With HSE06-D3(BJ) on r2SCAN+rVV10 geometries, we obtain for free-standing monolayer h-BN with a six-atom hole (one ring) (66-atom sheet supercell) a calculated gap between the filled and empty levels at Γ of 3.99 eV.